Computed values

Compound & Symmetry & Theory & Remark & Highest optical phonon frequency at Γ [cm-1] \\
\hline
Al$_{2}$C$_{6}$Cl$_{10}$N$_{2}$Se$_{4}$ & P$\bar{1}$ & PET-MAD-S 1.6+D3(BJ) (machine-learned potential) & without LO-TO splitting & 1386 \\